crystal	system	method	remark	log10 of the equilibrium fractional coverage by the intact molecule, ignoring reactions (250 °C)
amorphous SiO2 with 4.1 OH/nm²	trihydrido(trimethylamine)aluminium adsorbed, A = 1.45 nm², P = 10 Pa	transition-state theory on optB88-vdW//r²SCAN+rVV10	not checked against measurements; one patch of a glass that a learned potential made; the slab has a lower form	-0.6
bare Ru(0001) slab	H2 adsorbed on a full inhibitor layer of N,N-dimethylaniline (bound by PhNMe2 → C8H10N* + ½ H2; 1.9 per nm²), A = 1.57 nm², P = 10 Pa	transition-state theory on rev-vdW-DF2//r²SCAN+rVV10	r2SCAN+rVV10 missed its lab check on layers' densities and losses	-8.7